Computed values

| crystal | system | functional | remark | result |
|---|---|---|---|---|
| aqueous cleavage of the Hf-O bond of Hf(OH)3-OTi(OH)3 (a cluster model of doped or mixed HfO2) by F⁻ | 1 M etchant, 3 more waters treated explicitly, bond from the metal to the incoming group forms first | LC-ωPBE-D3(BJ)/SMD//B3LYP-D4 | this method missed its lab check; includes the metal's uptake of water; the metal may hold too few waters; forms with a further bridge, which can be much lower, were left out | G(product complex) − G(separated reactants) at 25 °C -38.0 kJ/mol |
| CH3CHO_ads → CH3CO_ads + H_ads on aluminum-terminated RuAl(100) | - | RPBE//rev-vdW-DF2 | not checked against measurements | ΔE_r (each adsorbed species calculated separately) 0.26 eV |